DFT results

At the HSE06+D3 level, CsCdAlAs2 (space group Pnma) shows a computed min. direct gap of 0.87 eV, a D_calc of 5.49 g cm⁻³ and an energy relative to competing phases of 47 meV atom⁻¹.